Computed values

According to DFT-r2SCAN, an As dangling bond (back-bonded to two Ga and one Al) near the Al$_2$O$_3$/As-terminated GaAs(001) interface (1.0 Å into the GaAs from interface 2, the lower As-terminated (001) face of GaAs against Al2O3, total charge 0, reaction: As-H → bare As + H in a nearby bond) (remark: one path at one site in one model; the bonds that change differ from those named; the products have a lower arrangement; only H's modes are counted; not checked against measurements) has a change in forward barrier height due to zero-point energy, for hydrogen of -0.091 eV, a ZPE(TS) − ZPE(initial state), D isotope of -0.065 eV, a zero-point correction to the reverse barrier with hydrogen of -0.076 eV, a zero-point energy correction to the reverse barrier for deuterium of -0.054 eV, a ZPE correction to the reaction energy (H) of -0.016 eV and a reaction ZPE change, products minus reactants, with D of -0.011 eV.

According to DFT-r2SCAN, the Ti_Mo-C_i pair in cubic Mo (Im$\bar{3}$m, No. 229) (supercell of 108 sites, pair distance 1.93 Å, 4 shared host neighbours, C with 5 neighbouring Mo) has a minimum C-Mo distance of 1.95 Å.

At the HSE06-D3//r2SCAN+rVV10 level, SiH$_3$Cl adsorbed on the (0001) face of β-Si$_3$N$_4$ carrying 6.0 × 10¹⁴ cm⁻² NH$_2$ and 6.0 × 10¹⁴ cm⁻² NH (non-dissociative adsorption, θ = 0.67 nm⁻²) (remark: not checked against measurements) shows an E$_{ad}$ (negative values indicate attraction to the surface) of -0.56 eV.

According to r2SCAN+rVV10, MoO$_2$Cl$_2$ adsorption on fluorinated rutile-phase TiO$_2$(110) (5.2 F_t and 5.2 F_br per nm²) (non-dissociative adsorption, θ = 0.87 nm⁻²) (remark: not checked against measurements; depends on the slab's thickness; the surface is metastable, as it has a lower form) has an E$_{ad}$ (negative values indicate attraction to the surface) of -0.61 eV.

At the DFT-r2SCAN level, V/N co-substituted tetragonal HfO$_2$ of space group P42/nmc, with V on 3.12% of cation sites and N on 1.56% of anion sites (relaxed lattice parameters and positions (zero stress), one Hf$_{31}$VO$_{63}$N SQS, no configurational averaging) (remark: not checked against measurements; the tetragonal cell is distorted, and is tetragonal only on average) shows a calculated band gap (counting any defect levels) of 2.93 eV.

At the DFT-r2SCAN level, an O atom (bonded to 1 In, 1 Ga and 1 Zn; 1.83 Å from the defect) at interstitial H (charge -1; as a hydroxyl; nearest metals Ga at 2.5 Å, Zn at 2.5 Å, Ga at 2.6 Å, In at 3.0 Å and Zn at 3.4 Å) in amorphous In-Ga-Zn oxide (In:Ga:Zn = 1:3:2) (remark: not checked against measurements; a learned potential made the glass; metals trap two of the electrons, and in HSE06 such forms are almost never as stable as charge +1; without the cell's charged background, about 0.2 eV higher per unit of positive charge; with the core hole its sign may differ) shows an initial-state contribution to the O 1s binding energy shift from the average over O atoms in the defect-free film of -0.01 eV and an initial-state O 1s core-level binding energy shift relative to the same atom in the defect-free structure of 0.15 eV.

At the HSE06 ΔSCF on r2SCAN+rVV10 geometries level, a surface P atom (bonded to H, P and 2 In; 0.4 Å below the surface's top heavy atom; one of 4 alike) of InP(100)-(2×2), ending in P dimers with one H each (remark: its lab check passed, but had no case like this) shows a P 2p3/2 binding energy (referenced to the vacuum level, calibrated to one measured line) of 134.33 eV and a binding energy offset of the phosphorus 2p3/2 photoemission peak from the substrate's own peak of 1.12 eV.

According to r2SCAN+rVV10, vacancy-compensated Sb-doped Pca2₁ Hf$_{0.5}$Zr$_{0.5}$O$_2$, Sb on 6.25% of cation sites and vacancies on 1.56% of O sites (σ = 0, Hf$_{15}$Zr$_{15}$Sb$_2$O$_{63}$ SQS (one configuration), homogeneous P reversal through Pbcm, O anions traversing the metal planes) (remark: this method missed its lab check; real films switch at far lower fields) has an E$_c$ (intrinsic, max. path slope, forward) of 14.8 MV/cm and an E$_c$,int from the path's maximum slope, backward direction of 15.2 MV/cm.

According to ωB97X-D3(BJ), the gas-phase protolysis Cu(iPr-amd) + HCOOH → Cu(HCOO) + HiPr-amd (HiPr-amd: N,N'-diisopropylacetamidine, iPr-amd: N,N'-diisopropylacetamidinate) has a reaction entropy change ΔS at 298 K and a pressure of 1 bar of 4.1 J/(mol K) and a zero-point vibrational energy contribution to the heat of reaction of 2.3 kJ/mol.

At the LAK on r2SCAN geometries level, a Ga atom (bonded to 4 O; 3.91 Å from the defect) at interstitial H (charge +1; as a hydroxyl; nearest metals Ga at 2.4 Å, Ga at 2.5 Å, Ga at 2.6 Å, Ga at 2.7 Å and Ga at 3.2 Å) in amorphous Ga2O3 (remark: such values missed their lab check; a learned potential made the glass) shows a quadrupole interaction constant C_Q of the ⁷¹Ga nucleus of 32.6 MHz.

According to HSE06-D3(BJ)//r2SCAN+rVV10, the reaction O-H* + MoO2Cl2 → O-MoO2Cl* + HCl at a full inhibitor layer of (3-aminopropyl)triethoxysilane (bound by APTES + H* → SiC7H18NO2* + C2H6O; 1.4 per nm²) on amorphous SiO2 with 4.1 OH per nm² (1.45 nm² cell) (remark: not checked against measurements; an unconfirmed saddle; one patch of a glass that a learned potential made; the slab has a lower form) has a ΔE‡ relative to the separated reactants of 0.06 eV and a ΔE‡ (from the adsorbed state) of 1.15 eV.

At the DD-RSH-CAM level, Gd on Hf's site in monoclinic HfO2 (P21/c) shows a shortest Gd–O separation, defect charge +1 of 2.19 Å, an off-centre displacement of the Gd atom at charge +1 of 0.19 Å, a shortest Gd–O separation, defect charge -1 of 2.19 Å and an off-centre displacement of the Gd atom at charge -1 of 0.05 Å.

At the ωB97M-V//ωB97X-D3(BJ) level, the gas-phase reaction e + V(O)H$_2$ → V(O)H + H⁺ + 2e (remark: not checked against measurements; unsure, as CCSD(T) disagrees) shows a reaction threshold energy from thermochemistry at 0 K of 15.81 eV.

At the PBE0-D3(BJ)//ωB97X-D3(BJ) level, the gas-phase dissociation AlEt2Cl → AlEtCl + C2H5 (remark: not checked against measurements) shows a dissociation energy at 0 K of 3.09 eV.

According to rev-vdW-DF2, Ir(acac)3 on Ir(111) precovered with 23.6 × 10¹⁴ B atoms/cm² (1.61 nm² cell, acac: acetylacetonate) (remark: the search may have missed a lower arrangement of the layer) has a shortest C-B distance (adsorbate C, surface B) of 1.72 Å, a maximum C-C bond length within the adsorbate of 1.50 Å, a longest Ir–O bond in the adsorbed species of 2.03 Å and a longest C–O bond in the adsorbed species of 1.29 Å.

At the rev-vdW-DF2 level, the reaction CH3C(CH)NC(CH3)(O)NC(CH2)CH2* → CH3C(CH)NC(CH3)NC(CH2)CH2* + O* on Cu(111) shows a transition-state C–O bond length for the bond being broken of 1.77 Å, a ν$_{imag}$ of the transition state (magnitude, slab frozen) of 431 cm⁻¹, a net Bader charge of the adsorbate at the transition state of -1.80 e and a zero-point energy correction to the forward activation energy of -0.02 eV.

At the HISS level, nitrogen substituting for oxygen in amorphous indium gallium zinc oxide (In:Ga:Zn = 5:1:3) (O site, original bond lengths 1.85 Å (Ga), 1.94 Å (Zn), 1.95 Å (Zn)) (remark: a learned potential made the glass; not checked against measurements, and a related check on crystals missed; one site in one model) shows an E$_{CBM}$ - E(+1/−1) of 1.22 eV and an E(+1/−1) - E$_{VBM}$ of 1.90 eV.

At the HSE06 on r2SCAN geometries level, a Zn atom (bonded to 4 O at 1.92 to 2.26 Å) in amorphous InGaZnO$_4$ quenched at 270 K/ps (pristine structure from quench run 3) (remark: such values missed their lab check; a learned potential made the glass) shows a ⁶⁷Zn NQCC (C_Q) of 33.0 MHz.

At the B2GP-PLYP-D3(BJ)//ωB97X-D3(BJ) level, the gas-phase dissociative ionization e⁻ + InMe2(NEt2) → InMe2 + NEt2⁺ (rearranged) + 2 e⁻ (remark: not checked against measurements) shows a reaction threshold energy from thermochemistry at 0 K of 7.78 eV.

According to r2SCAN-D4//ωB97X-D3(BJ), the gas-phase dissociative electron attachment e⁻ + Mg(NH2)(OiPr) → Mg(OiPr) + NH2⁻ (remark: not checked against measurements) has a reaction threshold energy from thermochemistry at 0 K of 2.75 eV.

According to DFT-r2SCAN, tetragonal ScNi$_2$Si$_2$ (I4/mmm, No. 139) (remark: not checked against measurements) has a spin-summed Fermi surface area of 33.5 Å⁻², an average Fermi velocity of 4.86 ×10⁵ m/s and a density of states at the Fermi level of 0.678 states/(eV atom).

At the LAK on r2SCAN geometries level, an O atom (bonded to 3 In at 2.13 to 2.18 Å) in amorphous InGaZnO_x (In/Ga/Zn molar ratio 3/1/2) (pristine structure from quench run 2) (remark: such values missed their lab check; a learned potential made the glass) shows a C_Q (e²qQ/h) of ¹⁷O of 5.49 MHz.

At the rev-vdW-DF2 level, the band of the Si-P stretch of PH2 bonded to Si (mixed with the motion of the slab's own bonds; one mode per cell) at the reacting site after the step PH3(g) → PH2* + H* (at the two atoms of one dimer (bare Si and bare Si)) on clean Si(001)-2×1 (2.4 nm² cell) (remark: not checked against measurements; the product may have lower forms) shows an I$_{IR}$ per cell (E ⊥ surface) of 2.2 km/mol.

At the r2SCAN+rVV10 level, a 3-atom Mo nucleus on F-covered α-Al$_2$O$_3$(0001) with an areal density of 15.3 bridging F atoms per nm² (lowest-energy 3D or upright configuration) shows a closest Mo···Mo contact within the cluster of 2.11 Å, a d$_{min}$(F_surf) of 2.62 Å, an overall charge state of the cluster from Bader charge analysis of 0.10 e, a total Hirshfeld spin moment of the cluster of 1.9 Bohr magnetons and an E$_{adh}$, frozen free-cluster reference (positive = bound) of 0.44 eV.